First-principles data

CdP$_2$ (cadmium diphosphide) [I4$_1$22]
functional: SOGGA
formation enthalpy: -0.1 eV atom⁻¹

Al2SeSBr2 [P-1]
functional: r²SCAN+D3(BJ)-ATM
volume: 28 Å^3/atom

SrTiPt2Ga [I-4m2], -0.5% biaxial strain in the (001) plane
functional: HSE06
lowest optical phonon frequency at Γ (imaginary shown as negative): 93.70 cm-1

In$_4$N$_3$Sb [P3m1], keeping the In$_4$N$_3$As lattice
functional: r2SCAN
mean nearest-neighbour (NN) spacing: 2.217 Å
avg. NN distance at the Sb site (4 neighbors): 2.734 Å